Computed values

Ti2MnIn (110) surface in P4/mmm, 8.5 Å film by r2SCAN => work function 4.54 eV